Calculated properties

DFT-r2SCAN gives Ni3In [P63/mmc] (+4.5% biaxial strain in the (11-20) plane, other dimensions held) a density of states within about 0.2 eV of the Fermi level of 0.924 states/eV per atom, a spin polarisation near the Fermi level of -52.84 %, a largest spin moment on one atom of 0.454 μB, an energy relative to the unstrained cell of 54.17 meV/atom and a mean in-plane stress, positive in tension of 13.10 GPa.
MACE-MPA-0 (machine-learned potential) gives Na2YScS4 [#10] a bulk modulus of 44 GPa.